Simulation summary

Calculations on the (100) face of Nb$_2$WTiO$_8$ (space group Cmmm) (6.8 Å film) with PBEsol yield a density of states N(E) averaged over approximately E$_F$ ± 0.2 eV of 0.501 states/eV per atom. Calculations on the (100) face of CoVS$_3$ (space group P2$_1$/m) (5.8 Å film) with GAM yield a density of states N(E) averaged over approximately E$_F$ ± 0.2 eV of 1.041 states/eV per atom. Calculations on the (10-10) surface of ZrNi3Zn2 (space group P-3m1) (10.8 Å film) with PBEsol yield a density of states N(E) averaged over approximately E$_F$ ± 0.2 eV of 0.648 states/eV per atom. With HSE06, we obtain for the (110) face of Mn$_2$FeGa (space group Fm$\bar{3}$m) (6.1 Å film) (remark: doubtful: the cells may be in different spin or electronic states, so their differences needn't come from the stated change) a density of states N(E) averaged over approximately E$_F$ ± 0.2 eV of 0.366 states/eV per atom and a DOS spin polarization near E$_F$ of -5.81 %. Calculations on the (11-20) surface of La2Ni3Ge (space group P-6m2) (6.1 Å film) with HISS yield a density of states N(E) averaged over approximately E$_F$ ± 0.2 eV of 0.620 states/eV per atom. With HSE06, we obtain for the (100) face of LaCoSb$_2$ (space group P4/nmm) (8.7 Å film) a density of states N(E) averaged over approximately E$_F$ ± 0.2 eV of 0.210 states/eV per atom, a DOS spin polarization near E$_F$ of -0.35 % and a maximum local spin moment of 1.842 μB. Calculations on a (111) film of Mg$_3$Ga (about 12 Å thick, with In for the outermost Ga) with MVS (remark: doubtful) yield a density of states N(E) averaged over approximately E$_F$ ± 0.2 eV of 0.296 states/eV per atom. Calculations on the (110) face of TaAu$_2$Cu (space group P4mm) (6.1 Å film) with MS-PBEl yield a density of states N(E) averaged over approximately E$_F$ ± 0.2 eV of 0.642 states/eV per atom. With HSE06, we obtain for the (11-20) surface of Rh2Co3Ni (space group P3m1) (6.4 Å film) a density of states N(E) averaged over approximately E$_F$ ± 0.2 eV of 0.239 states/eV per atom, a DOS spin polarization near E$_F$ of -15.95 % and a maximum local spin moment of 2.252 μB. Calculations on the (110) face of ordered Mg$_{0.8}$Zn$_{0.2}$Y (space group P4/mmm) (10.3 Å film) with r²SCAN yield a density of states N(E) averaged over approximately E$_F$ ± 0.2 eV of 1.248 states/eV per atom. With BEEF-vdW, we obtain for a (110) film of MnAu$_8$Cu$_2$ (about 8 Å thick (on the ordered crystal's own axes), with Hg for the outermost Au) a density of states N(E) averaged over approximately E$_F$ ± 0.2 eV of 0.394 states/eV per atom and a maximum local spin moment of 4.062 μB. With r2SCAN+SOC, we obtain for the (100) face of BaMg$_2$Ga$_6$ (space group Immm) (4.3 Å film) a density of states N(E) averaged over approximately E$_F$ ± 0.2 eV of 0.308 states/eV per atom.